formula; space group; functional; result
RbTcH2Cl8; P-1, no. 2; r²SCAN+rVV10; atomic volume 25 Å^3/atom
GdTm(PO4)2; I-4m2, no. 119; r2SCAN; "shortest P–O distance 1.54 Å; shortest Tm–O distance 2.30 Å; shortest Gd–O distance 2.32 Å"
CaCuPdF6; P42nm, no. 102; HSE06; calculated minimum direct band gap 3.59 eV
Li2Cr(CO3)(PO4); P21; HSE06; calculated minimum direct band gap 5.22 eV
Sr2Ca2IrO6; C2, no. 5; HSE06; calculated minimum direct band gap 1.28 eV
Cs4SnS4; P42/nmc, no. 137; r²SCAN+rVV10; "in-plane electron effective mass m*_ab 0.56 m₀; electron effective mass m_e* along the c direction 0.53 m₀"
InVSbF6; P3; r²SCAN+U+rVV10; "K/G 2.02; longitudinal sound velocity 2.82 km/s; shear wave velocity 1.54 km/s; v_m 1.71 km/s; Θ_D 202 K; minimum phonon thermal conductivity 0.51 W/m-K"
Fr2MnBr5; I4mm, no. 107; r²SCAN+U+rVV10; "ab-plane hole mass 2.3 m₀; hole effective mass along the c axis 1.1 m₀"
Sr3LaSi8; P-4m2, no. 115; r2SCAN; "wavelength of the dip in reflectivity 410 nm; minimum reflectance of the dip 41 %"
Ti8Si2C3N3; P-3m1, no. 164; r2SCAN; "imaginary part of the interband dielectric function at 3 eV 12; imaginary part of the interband dielectric function at 5 eV 9.4"
beta-Sr2GeN2; -; r2SCAN; "450 nm reflectance 25 %; 550 nm reflectance 20 %; 633 nm reflectance 19 %; 650 nm reflectance 19 %"
ZrTe4; P4/mcc; r²SCAN+rVV10; "wavelength of the dip in reflectivity 660 nm; minimum reflectance of the dip 37 %"